First-principles data

NaHgSbS4 [I-4], on the lattice of NaHgPS4 by r2SCAN+SOC => calculated direct band gap 2.079 eV